Simulation summary

Cs3TaTe4 (1 1 0) surface (Pnma) by r2SCAN+rVV10 -> surface energy per unit area 0.24 J/m2